First-principles data

PbClBr [Pnma]
functional: HISS
theoretical energy gap: 4.77 eV

RhCu4Al5, (110) film, about 9 Å thick ({310} on the underlying cubic axes)
functional: HSEsol
theoretical energy gap: 0.00 eV